Simulation summary

When bertrandite (Be4Si2O7(OH)2) is calculated with r²SCAN (remark: signs depend on the cell's orientation), the Pockels coefficient (r42) is 0.21 pm/V.

When RbFeSe2 (space group C2/c) is calculated with r²SCAN + SOC, the orbital moments (spins along b, Fe) is 0.068 μB and the orbital moments (spins along [201], Fe) is 0.067 μB.

We ran r²SCAN on KSrVO4 (space group P2_12_12_1, #19) (at T = 600 K) and found that its frequency below which heat is carried (90%) is 363 cm-1.

We ran HSE06 on the F_N defect in melt-quenched amorphous Si2N2O (site-averaged) (remark: this method failed its lab check in oxides; a learned potential made the glass; the carrier often lies away from the defect) and found that its transition level above valence band (+1/0) is 1.43 eV, its transition level below conduction band (+1/0) is 3.26 eV, its transition level above valence band (+2/0) is 1.73 eV and its transition level below conduction band (+2/0) is 2.95 eV.

When electrons in the conduction band of Y2Ti4O11 (space group C2/c, #15) is calculated with r²SCAN + SOC (remark: The electrons are so heavy that they may hop rather than move in bands, which the calculation assumes), the highest power factor over relaxation time (300 K) is 7.1 ×10¹⁰ W/(m K² s), the highest power factor over relaxation time (600 K) is 7.5 ×10¹⁰ W/(m K² s) and the highest power factor over relaxation time (900 K) is 7.6 ×10¹⁰ W/(m K² s).

We ran r²SCAN + SOC on FeN2Se2 (space group C2/m, #12) and found that its orbital moments (spins along [1 0 0.71], Fe) is 0.066 μB, its orbital moments (spins along [1 0 0.71], Se) is 0.003 μB, its orbital moments (spins along [2 0 −1], Fe) is 0.073 μB and its orbital moments (spins along [2 0 −1], Se) is 0.001 μB.

When Fe8Ir (space group I4/mmm, #139) is calculated with r²SCAN, the field gradient Vzz (Ir) is 3.20 ×10²¹ V/m², the field gradient's asymmetry (Ir) is 0.00, the quadrupole coupling size (Ir) is 63.2 MHz and the highest NQR line (Ir) is 31.6 MHz.

We ran r²SCAN + SOC on LaCrIrO6 (space group P-31c, #163) and found that its orbital moments (spins along c, Ir) is 0.012 μB, its orbital moments (spins along c, O) is 0.015 μB, its orbital moments (spins along [1 −1 0], Ir) is 0.040 μB and its orbital moments (spins along [1 −1 0], O) is 0.012 μB.

We ran r²SCAN with HSE06 band edges on the Cl_O defect in distorted-rutile NbO2 (space group I4_1/a, #88) (16f position, fractional coordinates 0.12, 0.02, 0.75, synthesis conditions most favouring the defect) (remark: further charges may be stable; The perfect crystal gains by a distortion that a defect or a carrier set off in another calculation, so it is probably unstable at 0 K, and these numbers are for the undistorted form) and found that its formation energy with Fermi level in mid gap is 1.45 eV.

When the H_i defect in RhGeTe3 (space group R-3, #148) is calculated with HSE06, the transition level above valence band (+1/0) is 0.28 eV, the transition level below conduction band (+1/0) is 0.31 eV, the transition level above valence band (0/-1) is 0.36 eV and the transition level below conduction band (0/-1) is 0.23 eV.

We ran r²SCAN with HSE06 band edges on the F_S defect in zincblende CdS (space group F-43m, #216) (Δμ at the growth limit of lowest defect ΔHf) (remark: further charges may be stable) and found that its formation energy with Fermi level at valence band top (charge -1) is 3.58 eV.

When Mg3MnRh3 (space group R-3m, #166) is calculated with r²SCAN + SOC, the orbital moments (spins along [−0.43 −0.87 1], Mn) is 0.018 μB, the orbital moments (spins along [−0.43 −0.87 1], Rh) is -0.006 μB, the orbital moments (spins along [0.30 0.59 1], Mn) is 0.023 μB and the orbital moments (spins along [0.30 0.59 1], Rh) is -0.002 μB.

We ran r²SCAN + SOC on LaNi4Ag (space group P-6m2, #187) and found that its magnetic anisotropy constant is -0.16 MJ/m³ and its magnetic anisotropy energy is -0.023 meV per magnetic atom.

We ran r²SCAN+rVV10 on Pt(SO4)2 (space group C2/m, #12) (at T = 300 K) and found that its median lifetime (heat carriers along the worst direction) is 7.2 ps.

When YMn4Si2 (space group P4_2/mnm, #136) is calculated with r²SCAN + SOC, the orbital moments (spins along c, Y) is -0.004 μB, the orbital moments (spins along c, Mn) is 0.011 μB, the orbital moments (spins along a, Y) is -0.005 μB and the orbital moments (spins along a, Mn) is 0.010 μB.

When the 197Au Mössbauer resonance in La7Pt2Au2 (space group Imm2, #44) is calculated with r²SCAN, the quadrupole splitting (Au) is -2.26 mm/s, the field gradient Vzz (Au) is -20.9 ×10²¹ V/m² and the field gradient's asymmetry (Au) is 0.35.

We ran r²SCAN+rVV10 on a cubic TiW(111) [bcc (111)]/tetragonal NbPd3(101) stack (remark: the work of separation and contact potential missed their lab checks) and found that its contact potential is 0.38 eV.

We ran r²SCAN+rVV10 with HSE06 band edges on cubic PbSe(111) on top of hexagonal BN(0001) (remark: this method missed its lab check) and found that its conduction offset (film less substrate) is -2.56 eV.

When V2Pd6Pt (space group C2/m, #12) is calculated with r²SCAN, the field gradient Vzz (Pt) is -13.8 ×10²¹ V/m² and the field gradient's asymmetry (Pt) is 0.16.

We ran r²SCAN+rVV10 on P-421m BaTe3(001) on F-43m BN(100) and found that its shortest distance across is 2.34 Å.

We ran r²SCAN on KEr(SO4)2 (space group P2_1/c, #14) (at T = 300 K) and found that its frequency below which heat is carried (90%) is 175 cm-1.

We ran r²SCAN on CoIrPt14 (space group Amm2, #38) and found that its mean Bader basin volume (Co) is 9.8 Å³, its mean Bader basin volume (Ir) is 15.3 Å³ and its mean Bader basin volume (Pt) is 15.5 Å³.

We ran r²SCAN+rVV10 with HSE06 band edges on orthorhombic SrSnO3(010) on top of tetragonal Bi2OS2(001) and found that its valence offset (film less substrate) is -1.88 eV and its conduction offset (film less substrate) is 1.03 eV.

When a GaSe/Bi2Te3 van der Waals heterostructure is calculated with r²SCAN+rVV10 with HSE06 band edges, the electron barrier from the lower sheet into the upper is 1.758 eV.

When Mg2MoIr5B2 (space group P4/mbm, #127) is calculated with r²SCAN, the field gradient's asymmetry (B) is 0.48 and the quadrupole coupling size (B) is 0.196 MHz.

When Mn(N2H5)2(SO4)2 (space group P-1) is calculated with r²SCAN + SOC, the magnetic anisotropy constant is 0.021 MJ/m³ and the magnetic anisotropy energy is 0.028 meV per magnetic atom.

We ran r²SCAN on LaPd3Si (space group P4mm, #99) and found that its lowest plasmon is 22.81 eV and its width of hyperbolic range is 0.00 eV.

When FeCr2Se4 (space group C2/m, #12) is calculated with HSE06, the calculated band gap is 1.28 eV.

When Ba6PtCu (space group R-3, #148) is calculated with r²SCAN, the field gradient Vzz (Cu) is 0.54 ×10²¹ V/m², the field gradient's asymmetry (Cu) is 0.00, the quadrupole coupling size (Cu) is 2.90 MHz and the highest NQR line (Cu) is 1.45 MHz.

We ran r²SCAN + SOC on V2CrMn5B2 (space group P4/mbm, #127) and found that its orbital moments (spins along c, Cr) is -0.013 μB and its orbital moments (spins along a, Cr) is -0.011 μB.

We ran r²SCAN with HSE06 band edges on the V_Ni defect in Ni2Sc2O7 (space group Fd-3m, #227) and found that its unpaired electrons (charge +4) is 2.

We ran r²SCAN+rVV10 on Y2Se5 (space group Cmcm, #63) and found that its daylight through a 10 nm film is 60 %.